Q: What does PBEsol ΔSCF on r2SCAN+rVV10 geometries give for a surface Pd atom (bonded to 9 Pd, and to N of the adsorbate; 0.2 Å above the adsorbate-free surface's top heavy atom) beside intact adsorbed SiMe3(NMe2) on pristine Pd(111) (0.95 nm⁻² coverage) (remark: its lab check passed, but had no case like this)?
A: The Pd 3d5/2 binding energy (referenced to the Fermi level, calibrated to one measured line) is 335.08 eV and the Pd 3d5/2 core-level shift with respect to the substrate line is 0.00 eV.

Task: estimate the DFT-r2SCAN result for a Zn atom (bonded to 4 O; 2.51 Å from the defect) at an O vacancy (charge +2; the missing O was bonded to 4 Zn; nearest metals Zn at 1.9 Å, Zn at 2.2 Å, Zn at 2.5 Å, Zn at 2.5 Å and Zn at 3.3 Å) in amorphous In-Zn oxide (In:Zn = 1:5) (remark: not checked against measurements; a learned potential made the glass; without the cell's charged background, about 0.2 eV higher per unit of positive charge; with the core hole its sign may differ).
Answer: initial-state Zn 1s binding energy relative to the average for zinc in the defect-free film 0.47 eV and initial-state contribution to the Zn 1s binding energy shift, referenced to the same atom with no defect present 0.59 eV

Q: What does DFT-PBEsol give for the band of the rock of CH3 bonded to In (the lower in wavenumber of 2 such; 2 modes per cell) at the reacting site after the step Hf-O-H* + InMe3 → Hf-O-InMe2* + CH4 (earlier: HfCl4 binds at O-H and loses Cl as HCl, then H2O replaces the grafted group's Cl with OH, releasing HCl (three times)) on α-cristobalite SiO₂(101) surface with 4.9 single silanol groups per nm² (lateral cell size 1.6 nm²) (remark: not checked against measurements; noisy force constants; the product may have lower forms; less sure, as it couples to atoms that were held; rough, from few k-points)?
A: The infrared band strength per cell, summed over the two in-plane axes is 120 km/mol.

Task: estimate the r2SCAN+rVV10 result for clean beta-phase Ga₂O₃(010) substrate after WCl₅ adsorption (coverage 0.73 per nm², reacted: split into WCl4 (on Ga and O) and Cl (on Ga), 1 W-Cl bond opened) (remark: not checked against measurements; the surface is metastable, as it has a lower form; other products may be lower).
Answer: reactive adsorption energy relative to the gas-phase molecule (negative = exothermic) -5.15 eV

Q: What does DFT-HSE06 give for a near-interface Si dangling bond with three C neighbours in SiO₂ on the polar 4H-SiC surfaces (0.8 Å into the 4H-SiC from interface 1, the Si face, (0001), of 4H-SiC against SiO2, total charge +1, reaction: Si-H → H in one of that atom's back bonds) (remark: one path at one site in one model; this method missed its lab check)?
A: The reverse barrier is 0.09 eV.

Q: What does rev-vdW-DF2 give for SiH₃SiH₂* on Cl-precovered Ru(0001), 5.9 Cl nm⁻² (simulation cell of 1.02 nm² in the surface plane) (remark: an adsorbate has partly split)?
A: The adsorbate net charge from Bader charge analysis is 0.82 e, the Δφ on adsorption is 0.16 eV and the ω_max of the adsorbate (harmonic) is 2177 cm-1.

Task: estimate the DFT (LDA) result for Co-for-Si substitution at the (101) twin boundary of MnP-structure NiSi (GB solute coverage = 1.98 atoms nm⁻²) (remark: a lower structure may exist).
Answer: magnetic moment of the Co impurity 0.87 μB

Task: estimate the rev-vdW-DF2 result for the decomposition of surface-bound O₂ to 2 surface-bound oxygen atoms on Rh(111) already carrying 9.9 O per nm² (simulation cell of 1.01 nm² in the surface plane) (remark: not checked against measurements; the layer rearranges into a higher form than its reference, and a lower one may exist; the search may have missed a lower arrangement of the layer).
Answer: surface reaction energy ΔE, each adsorbate in its own cell -1.65 eV

Q: What does RPBE on r2SCAN geometries give for Mn diffusion via vacancies in V₂N [P3̄1m, no. 162] (V-site substitutional–vacancy pair, vacancy also on the V site)?
A: The Mn magnetic moment in the lowest-energy configuration is 1.97 μB.

Q: What does DFT-r2SCAN give for an O atom (bonded to 1 Ga and 3 Zn; 3.33 Å from the defect) at an O vacancy (charge 0; the missing O was bonded to 2 Ga and 1 Zn; nearest metals Ga at 1.4 Å, Zn at 1.9 Å, Ga at 2.0 Å, Ga at 3.3 Å and Ga at 3.4 Å) in amorphous Ga-Zn oxide (Ga:Zn = 1:1) (remark: not checked against measurements; a learned potential made the glass; with the core hole its sign may differ)?
A: The initial-state O 1s binding energy relative to the average for oxygen in the defect-free film is -0.35 eV and the initial-state contribution to the O 1s binding energy shift, referenced to the same atom with no defect present is -0.36 eV.

Q: What does DD-PBE0 give for H interstitial in 1:1:1 (In:Sn:Zn) amorphous In-Sn-Zn oxide (number of atoms: 150, sample index: 3) (remark: a learned potential made the glass; not checked against measurements)?
A: The level depth EC − ε(+1/-1) with each charge at its own most stable site (charge -1 limited to the hydride form) is -0.80 eV and the (+1/-1) charge transition level below the conduction band minimum, between the most stable site of each charge state is -0.08 eV.

Task: estimate the DFT-HSE06 result for a pair made of N substituting for O and Y substituting for Zr (N(O)–Y(Zr)) in monoclinic ZrO₂ (charge +3, spin 1/2, on the O site with 3 Zr at a mean 2.09 Å, about C1 symmetry, nucleus: O with 1 N at 1.34 Å and 3 Zr at 2.28 to 2.58 Å, 1.34 Å from the atom with the most spin).
Answer: ¹⁷O A_iso -21.8 MHz, ¹⁷O anisotropic HFCC A_aniso (A∥ = A_iso + 2A_aniso) -32.7 MHz, quadrupolar coupling constant χ of oxygen-17 -11.5 MHz, nuclear quadrupole coupling asymmetry η 0.23, Voronoi atomic spin population ρ 0.172 electrons and atomic s spin population ρs (PAW sphere) 0.003 electrons

Task: estimate the RPBE//rev-vdW-DF2 result for chd adsorbed on Mo(110) precovered with 10.7 CO per nm² (1.12 nm² cell, chd: 1,3-cyclohexadiene) (remark: the same calculation in rev-vdW-DF2 missed its lab check on clean surfaces; it binds differently on the clean surface).
Answer: change in adsorbate binding energy from the clean surface (positive = weakened, negative = strengthened) 1.07 eV

Q: What does RPBE give for Cl substituting for Ru at the coincidence interface of RuAl(110) with O-terminated α-quartz SiO2(0001) (one solute atom per 1.26 nm², matched at 10:6 surface cells, rotated by 0°, SiO2 strained by 1.1% and -1%) (remark: the same calculation in r2SCAN missed its lab check; an idealized interface, with no sites tried inside the SiO2; the partner has distorted; the host has moments that may be an artifact; the interface was relaxed in a higher electronic state; the conductor would break within itself first; the fracture surfaces are metastable; the bare oxygen-rich face may have a lower form)?
A: The change in ideal work of separation per segregant atom, Rice-Wang thermodynamic model, segregant on the RuAl fracture surface (negative if embrittling) is -0.25 eV.

Q: What does DFT-PBEsol give for migration of Mg along a Σ3 [11̄0](112) symmetric tilt grain boundary in fcc-Al (remark: the same calculation in r2SCAN missed its lab check)?
A: The energy barrier for migration along [11̄0] of the pair formed by Mg on an Al site and an Al vacancy is 0.43 eV, the energy barrier for migration along [111̄] of the pair formed by Mg on an Al site and an Al vacancy is 0.71 eV and the barrier to magnesium migration by an interstitial or interstitialcy mechanism along [111̄] is 0.88 eV.

Task: estimate the LAK on r2SCAN geometries result for In_Cd-doped wurtzite CdSe (P63mc, 1.39% of Cd sites, 2.4×10²⁰ cm⁻³) (neutral dopants in a periodic supercell, lattice constants fixed at the undoped r2SCAN+rVV10 values, without SOC) (remark: the same calculation in HSE06 missed its lab check).
Answer: εF − εv 2.156 eV, blue shift of the absorption edge 0.776 eV, conduction-electron optical mass m_opt 0.279 mₑ and bare free-carrier plasmon energy 1.10 eV

Q: What does r2SCAN+rVV10//rev-vdW-DF2 give for the reaction ScCp2Cl* → ScCp2* + Cl* on Al/Sc-terminated Al3Sc(111) precovered with 10.3 H per nm² (2.03 nm² cell) (remark: the same calculation in rev-vdW-DF2 missed its lab check on clean surfaces' barriers; any barrier to entering the layer is left out)?
A: The transition-state energy relative to the gas-phase reactant is -0.46 eV.

Task: estimate the LAK on r2SCAN geometries result for an H atom (of a hydroxyl; nearest O at 1.008 and 1.64 Å; its O has In at 2.10 Å (which has 5 O), In at 2.20 Å (6 O)) at interstitial H (charge +1; as a hydroxyl; nearest metals Zn at 2.5 Å, In at 2.6 Å, In at 2.7 Å, Zn at 2.9 Å and In at 3.1 Å) in amorphous In-Ga-Zn-O (In:Ga:Zn = 2:1:2) (remark: such values missed their lab check, which had only other elements; a learned potential made the glass).
Answer: quadrupolar coupling C_Q(²H) 0.173 MHz and asymmetry parameter of the nuclear quadrupole interaction 0.11

Q: What does DFT-r2SCAN give for substitutional B on the Zr site in amorphous Ru₅₀Zr₅₀ (average over sites) (remark: this method missed its lab check; a learned potential made the glass; some hops differ from the host atom's; only 1 site gave a value; sites were chosen for an easy hop of the host's atom)?
A: The Q − Q_self for the vacancy hop, with Zr as the self-diffusing atom (barrier difference less binding) is 0.52 eV.

Task: estimate the HSE06 on r2SCAN geometries result for heavily zinc-doped 3C-SiC (F-43m, doping concentration 3.0×10²¹ cm⁻³, 6.25% Si-site substitution) (without spin-orbit coupling, periodic arrangement of neutral dopant atoms, undoped bulk r2SCAN cell dimensions) (remark: not checked against measurements; its carriers are neither clearly free nor bound).
Answer: conduction-band shift ΔEc relative to the undoped crystal, aligned at the host cores 0.295 eV, fraction of spectral weight preserved at the conduction band edge 93 % and atom-projected weight of Zn at the conduction band edge EC 4.5 %

Task: estimate the HSE06-D3(BJ)//r2SCAN+rVV10 result for the etch step (*Si)(*SiF)SiF2 + F2(g) → (*Si)SiF3 + *SiF2 (F2 breaking the Si-Si chain bond; once the site has reacted with 1 F2) on Si(110), with one F on each top Si atom (1.25 nm² cell) (remark: a ligand bridges two atoms, which the equation doesn't show; its k-points omit Γ, so the gap may be too wide; the molecule's second half may instead land elsewhere or escape).
Answer: calculated E_gap (thin slab, incl. surface states, products adsorbed) 2.44 eV

Q: What does DFT-r2SCAN give for an O atom (bonded to 3 In; 3.75 Å from the defect) at interstitial H (charge -1; as a hydroxyl; nearest metals In at 2.3 Å, In at 2.4 Å, In at 2.7 Å, In at 2.9 Å and In at 2.9 Å) in amorphous ternary oxide containing indium and gallium in a mole ratio of 3 to 1 (remark: not checked against measurements; a learned potential made the glass; metals trap two of the electrons, and in HSE06 such forms are almost never as stable as charge +1; without the cell's charged background, about 0.2 eV higher per unit of positive charge; with the core hole its sign may differ)?
A: The initial-state O 1s binding energy relative to the average for oxygen in the defect-free film is -0.06 eV and the initial-state contribution to the O 1s binding energy shift, referenced to the same atom with no defect present is 0.01 eV.

Task: estimate the DFT-HSE06 result for W substituting for Hf (W(Hf)) in HfZrO₄ [Pc, no. 7] (polar orthorhombic phase, Hf and Zr in alternate (001) planes, charge -1, spin 3/2, about C1 symmetry, nucleus: Zr with 7 O at 2.05 to 2.29 Å, 3.42 Å from the atom with the most spin) (remark: hardly checked against measurements for such a metal; the isotropic part lacks core polarization).
Answer: anisotropic component (A∥ − A_iso)/2 of the ⁹¹Zr hyperfine tensor -0.28 MHz

Task: estimate the ωB97X-D3(BJ) result for the transition state of the gas-phase abstraction Co(EtCp)2 + CH3 → Co(cyclo[C(CHCH3)CHCHCHCH])(EtCp) + CH4 (triplet path).
Answer: r_C–H (breaking bond) 1.26 Å, MBO of the breaking C–H bond 0.57, incipient C–H bond distance 1.45 Å and Mayer bond order of the developing carbon–hydrogen bond 0.47